First-principles data

| Compound | Space group | Case | Theory | Remark | Result |
|---|---|---|---|---|---|
| 3C-silicon carbide | F-43m | (N_C + V_Si) complex, 3C polytype, charge 0, spin 3/2, about C3v symmetry, nucleus: C with 4 Si at 1.88 to 1.90 Å, 2.91 Å from the atom with the most spin, mean of 6 alike | r²SCAN on HSE06 geometries | a state with opposed spins is lower; not HSE06's ground state | ∫(ρ↑ − ρ↓) dV over the atom's Voronoi cell 0.043 electrons |
| diamond cubic Si | Fd-3m | Co on Si's site, charge -2, spin 3/2, about Td symmetry, nucleus: Si with 4 Si at 2.35 to 2.36 Å, 7.71 Å from the atom with the most spin, mean of 12 alike | PBEsol on HSE06 geometries | sensitive to the k-mesh | ∫(ρ↑ − ρ↓) dV over the atom's Voronoi cell 0.013 electrons |
| gallium(III) phosphide | - | V_P center, charge 0, spin 1/2, about Cs symmetry, nucleus: Ga with 4 P at 2.36 to 2.37 Å, 3.92 Å from the atom with the most spin, mean of 2 alike | r²SCAN on HSE06 geometries | this charge is never the stable one | ∫(ρ↑ − ρ↓) dV over the atom's Voronoi cell 0.013 electrons |
| β-silicon nitride | P6_3/m | Ta_i center, charge 0, spin 1/2, about S6 symmetry, nucleus: Si with 4 N at 1.73 to 1.75 Å, 3.48 Å from the atom with the most spin, mean of 6 alike | PBEsol on HSE06 geometries | - | ∫(ρ↑ − ρ↓) dV over the atom's Voronoi cell 0.003 electrons |
| HfZrO4 | Pc | Fe on Hf's site, polar orthorhombic phase, Hf and Zr in alternate (001) planes, charge +2, spin 2, about C1 symmetry, nucleus: Fe with 6 O at 1.79 to 1.94 Å, part of the defect and with the most spin | PBEsol on HSE06 geometries | a lower, rearranged state exists; the ground state is unsure | ∫(ρ↑ − ρ↓) dV over the atom's Voronoi cell 2.240 electrons |
| baddeleyite-type hafnia | - | Nb_Hf center, charge -1, spin 1, about C1 symmetry, nucleus: Nb with 7 O at 2.11 to 2.28 Å, part of the defect and with the most spin | HSE | - | ∫(ρ↑ − ρ↓) dV over the atom's Voronoi cell 1.490 electrons; integrated s spin density inside the atomic PAW sphere 0.010 electrons; p-orbital spin population in the atom's PAW sphere 0.013 electrons; integrated d spin density inside the atomic PAW sphere 1.425 electrons |
| alpha-quartz SiO2 | P3221 | vacancy of Si next to interstitial H, charge +1, spin 1, about C1 symmetry, nucleus: Si with 4 O at 1.58 to 1.69 Å, 3.9 Å from the atom with the most spin | HSE | - | ∫(ρ↑ − ρ↓) dV over the atom's Voronoi cell 0.000 electrons |
| zincblende Si0.5Ge0.5 | - | (P_Si + H_i) complex, an ordered alloy, charge +1, spin 1/2, about C3v symmetry, nucleus: Ge with 1 H at 1.85 Å and 3 Si at 2.36 Å, with the most spin | PBEsol on HSE06 geometries | this charge is never the stable one | ∫(ρ↑ − ρ↓) dV over the atom's Voronoi cell 0.219 electrons |
| diamond-cubic Ge | Fd-3m | vacancy of Ge, at the measured lattice, charge -1, spin 1/2, about Cs symmetry, nucleus: Ge with 3 Ge at 2.51 to 2.53 Å, 3.35 Å from the atom with the most spin | r²SCAN on HSE06 geometries | probably depends on the cell's size; sensitive to the k-mesh | ∫(ρ↑ − ρ↓) dV over the atom's Voronoi cell 0.009 electrons |
| InGaZnO4 | P2/m | Li on Zn's site next to Si on Ga's site, Ga and Zn ordered in rows, charge +1, spin 1/2, about C1 symmetry, nucleus: Si with 4 O at 1.64 to 1.68 Å, part of the defect, 5.08 Å from the atom with the most spin | r²SCAN on HSE06 geometries | - | ∫(ρ↑ − ρ↓) dV over the atom's Voronoi cell 0.000 electrons |
| gallium(III) arsenide | - | (V_Ga + H_i) complex, charge -1, spin 1/2, about Cs symmetry, nucleus: As with 4 Ga at 2.45 to 2.47 Å, 4.14 Å from the atom with the most spin, mean of 2 alike | PBEsol on HSE06 geometries | probably depends on the cell's size | ∫(ρ↑ − ρ↓) dV over the atom's Voronoi cell 0.024 electrons |
| sinoite (disilicon dinitride oxide) | - | (P_Si + H_i) complex, charge -1, spin 1/2, about C1 symmetry, nucleus: Si with 1 O at 1.62 Å and 3 N at 1.72 to 1.73 Å, 2.74 Å from the atom with the most spin | PBEsol on HSE06 geometries | this charge is never the stable one | ∫(ρ↑ − ρ↓) dV over the atom's Voronoi cell 0.007 electrons |